Calculated properties

Al3CoCuIr (P4mm, no. 99), point defect V(Cu)^0, 24 atoms per supercell by LAK (remark: doubtful) -> net spin magnetization integrated over the cell 2.625 μB